First-principles data

[r2SCAN meta-GGA] orthorhombic ZrAl₂Si(001) slab [Pmma]: workfunction = 3.81 eV
[r2SCAN meta-GGA] monoclinic Na₂SrGeSb₂(PO₄)₆ [C2/c]: Wulff-shape surface energy Σγ_hkl A_hkl/ΣA_hkl = 0.78 J m-2, dominant facet family's share of the equilibrium crystal shape (ECS) area = 44 %, flatness of the equilibrium crystal shape = 1.93, particle elongation (Gibbs–Wulff construction) = 1.18, E_form (5 nm NP) = -2.177 eV/atom